DFT results

- Rb3Tl3HgF8 (R-3m): r²SCAN formation energy relative to the convex hull 59 meV per atom, E_coh 3.28 eV atom⁻¹, density 5.98 g/cm3, E_form (SOC) -2.170 eV atom⁻¹
- BaPa2N4 (Fd-3m): r2SCAN shifted to the HSE06 gap with spin–orbit coupling zero-frequency electronic refractive index 2.53, electronic dielectric constant 6.40, n at 589 nm 2.68, constringence 12, direct-transition absorption onset at α = 1 × 10⁴ cm⁻¹ 3.28 eV, theoretical excess of the optical onset over the energy gap 0.18 eV
- Fr2RbSbBr6 (Fm-3m): r2SCAN+rVV10 Fr-site Vzz 0.00 ×10²¹ V/m², Rb-site Vzz 0.00 ×10²¹ V/m², Sb-site Vzz 0.00 ×10²¹ V/m², Br-site Vzz 20.6 ×10²¹ V/m², Br quadrupolar asymmetry parameter ηQ 0.00, absolute value of eQV_zz/h at the bromine nucleus 154 MHz
- ScFeGe (P-62m): r²SCAN stiffness matrix element C11 201 GPa, stiffness matrix element C12 58.7 GPa, stiffness matrix element C13 66.5 GPa, stiffness matrix element C33 216 GPa, stiffness matrix element C44 77.5 GPa
- Cs2GaH5 (I4mm): HSE theoretical E_gap 2.7 eV
- Sc10RuAl3 (P6_3/mmc): r²SCAN perceptual lightness L* 80, CIELAB a* -1, CIE 1976 b* coordinate 5, C*ab 5
- YP3O9 (C2221): r²SCAN average Bader volume of Y 12.3 Å^3, average Bader volume of P 2.8 Å^3, average Bader volume of O 15.8 Å^3
- SrAu2Al2 (P4/nmm): r²SCAN mean atomic volume 21 Å³/atom